Ta2Ti3C5 in R-3m, germanium-on-carbon substitution (next to 6 Ti), 1 in every 20 substituted; PBEsol; density of states N(E) averaged over approximately E_F ± 0.4 eV 0.293 states/eV per atom
La8IrRuZn6 in Cmmm; BLYP; density of states N(E) averaged over approximately E_F ± 0.4 eV 0.786 states/eV per atom